Calculated properties

When GaCsSe3 (Cc, monoclinic) (applied [100]–[010] shear of +3%) is calculated with DFT-r2SCAN (remark: doubtful), the average electron effective mass is 0.98 m0. When Pt5CuP (P4/mmm) is calculated with DFT (LDA), the mean atomic volume is 14.3 A^3/atom. When TiSnPtS6 (R3) (-1% biaxial strain in the (0001) plane) is calculated with r2SCAN+D3(BJ), the hole effective mass (harmonic mean over directions) is 1.121 m0, the E_strain is 2.090 meV per atom and the mean in-plane stress (negative in compression) is -1.551 GPa. When pseudobrookite magnesium dititanate (applied [010]–[100] shear of +3.6%) is calculated with GFN1-xTB (tight binding) (remark: doubtful), the average electron effective mass is 2.27 m0.